First-principles data

| formula | space group | theory | remark | B/G ratio | longitudinal wave velocity [km/s] | speed of sound (transverse waves) [km/s] | average speed of sound [km/s] | Debye temperature T_D [K] | κ_ph,min [W/mK] |
|---|---|---|---|---|---|---|---|---|---|
| AgGa7 | Fm-3m, No. 225 | r2SCAN | metallic, and in good metals electrons carry most of the heat | 6.93 | 3.33 | 1.16 | 1.32 | 151 | 0.46 |
| ScPdAgAl | F-43m, No. 216 | r2SCAN | metallic, and in good metals electrons carry most of the heat | 3.74 | 4.83 | 2.15 | 2.42 | 282 | 0.77 |
| CaZnCoF6 | P-31c, No. 163 | r2SCAN+U | - | 2.68 | 5.64 | 2.82 | 3.16 | 400 | 1.1 |
| La2Ni4AlSi | P-3m1, No. 164 | r2SCAN | metallic, and in good metals electrons carry most of the heat | 3.18 | 4.64 | 2.18 | 2.46 | 279 | 0.73 |